{"formula": "MoNi", "sg": "Cmcm", "xc": "DFT (r2SCAN)", "shortest Ni–Ni distance [angstrom]": 2.42, "shortest Mo–Mo distance [angstrom]": 2.56}
{"formula": "Ag4NiTeO6", "sg": "P-1", "xc": "r²SCAN+U", "Te–O nearest-neighbor distance [angstrom]": 1.91, "Ni–O nearest-neighbor distance [angstrom]": 2.03, "Ag–O nearest-neighbor distance [angstrom]": 2.08}